Calculated properties

Task: estimate the PBE+D3(BJ) result for ordered Ge₀.₅Si₀.₅O₂(010) surface in #65 (d_slab = 9.2 Å).
Answer: ionization potential 7.50 eV